Calculated properties

Compound  Space group  System  Method  Remark  Result
Ru₄Ir₃  Imm2  -  HSE  -  N(E) within ~0.2 eV of E_F 0.731 states/eV per atom
Co₅Cr  P4/mmm  -  r²SCAN  -  N(E) within ~0.2 eV of E_F 0.836 states/eV per atom; DOS spin polarization near E_F -36.17 %; largest atomic spin magnetic moment 1.967 μB
PtNi₃CoGe  P3m1  using the CoNi₃SiGe cell parameters  r²SCAN  -  N(E) within ~0.2 eV of E_F 0.780 states/eV per atom; DOS spin polarization near E_F -47.29 %; largest atomic spin magnetic moment 1.365 μB
Ru₃NbTa₂  P4/mmm  10 GPa  GGA-PBEsol  -  N(E) within ~0.2 eV of E_F 0.792 states/eV per atom
Pd2NiSi4  C2/m  -1.6% uniaxial strain along [100]  LDA  -  N(E) within ~0.2 eV of E_F 0.341 states/eV per atom
Al₅CoNbTi₃  P4mm  -3% axial strain in the [001] direction  r²SCAN  -  N(E) within ~0.2 eV of E_F 0.739 states/eV per atom
Ir₄Cr₃  I4/mmm  -  r²SCAN-L  -  N(E) within ~0.2 eV of E_F 0.998 states/eV per atom
SbPS  P4/nmm  -  r²SCAN+D3(BJ)  -  N(E) within ~0.2 eV of E_F 0.237 states/eV per atom
NiCoCr₄B₄  Pmmm  ε_biax = +2% in the (100) plane, all other strains zero  r²SCAN  -  N(E) within ~0.2 eV of E_F 0.667 states/eV per atom; strain energy 13.94 meV atom⁻¹; average of the two in-plane principal stresses (tension taken as positive) 12.33 GPa
Fe₂Si  P3̄m1  under biaxial strain of -0.5% in the (0001) plane  GGA-PBEsol  -  N(E) within ~0.2 eV of E_F 0.583 states/eV per atom; DOS spin polarization near E_F 53.28 %; largest atomic spin magnetic moment 2.513 μB; magnetocrystalline anisotropy energy E_MCA (positive favors an easy axis) -0.038 meV atom⁻¹; MAE density (easy axis if positive) -0.582 MJ/m³; element-resolved orbital moment for the most magnetic element 0.015 μB
Al₃GaMn  Imma  FM  SOGGA  -  N(E) within ~0.2 eV of E_F 0.433 states/eV per atom; DOS spin polarization near E_F -3.27 %; largest atomic spin magnetic moment 0.649 μB
NiAg8  I4/mmm  -  r²SCAN  -  N(E) within ~0.2 eV of E_F 0.312 states/eV per atom
C11b AlCr₂  -  -1% axial strain in the [100] direction  MS-B86bl  -  N(E) within ~0.2 eV of E_F 0.758 states/eV per atom; mean Fermi velocity ⟨v_F⟩ 3.102 10⁵ m/s
ZnPd₂Mg₃  Cmmm  using the Mg₃Au₂Zn cell parameters  LDA  -  N(E) within ~0.2 eV of E_F 0.323 states/eV per atom
Ga₂Hf  Cmcm  -  v2-sregTM  doubtful  N(E) within ~0.2 eV of E_F 0.506 states/eV per atom
C40 TiSi₂  -  under biaxial strain of +2% in the (101̄0) plane  r²SCAN  -  N(E) within ~0.2 eV of E_F 0.383 states/eV per atom; strain energy 13.35 meV atom⁻¹; average of the two in-plane principal stresses (tension taken as positive) 7.428 GPa
Zr₅N₄  R3̄m  10 GPa  r²SCAN  -  N(E) within ~0.2 eV of E_F 0.426 states/eV per atom
Fe3Ir  P4/mmm  +1.2% biaxial strain in the (001) plane  TM  -  N(E) within ~0.2 eV of E_F 0.595 states/eV per atom; mean Fermi velocity ⟨v_F⟩ 3.539 10⁵ m/s; DOS spin polarization near E_F -10.42 %; largest atomic spin magnetic moment 2.767 μB; strain energy 2.905 meV atom⁻¹; average of the two in-plane principal stresses (tension taken as positive) 3.268 GPa
Ga2Sb2NP3  P3m1  on the lattice of Ga2Al2NP3  HSE  -  N(E) within ~0.2 eV of E_F 0.216 states/eV per atom
RuNi2Pt2Pd  P4/mmm  -2% biaxial strain in the (001) plane  GGA-PBEsol  -  N(E) within ~0.2 eV of E_F 1.496 states/eV per atom; DOS spin polarization near E_F -34.44 %; largest atomic spin magnetic moment 0.543 μB; strain energy 12.06 meV atom⁻¹; average of the two in-plane principal stresses (tension taken as positive) -7.707 GPa
V₃Ta₄  P6/mmm  -  HSE  -  N(E) within ~0.2 eV of E_F 0.712 states/eV per atom; G_H 57.28 GPa; Hill Young's modulus E_H 157.6 GPa; second-order elastic constant C11 266.2 GPa; second-order elastic constant C12 189.8 GPa; second-order elastic constant C13 164.8 GPa
NiPt₂Si₃  R3m  under biaxial strain of -3% in the (112̄0) plane  rev-vdW-DF2  -  N(E) within ~0.2 eV of E_F 0.428 states/eV per atom
Hf₃S₅Te  P3m1  under biaxial strain of +2.4% in the (0001) plane  vdW-DF-cx  -  N(E) within ~0.2 eV of E_F 0.221 states/eV per atom
IrGe  P21/c  -  HSE  -  N(E) within ~0.2 eV of E_F 0.041 states/eV per atom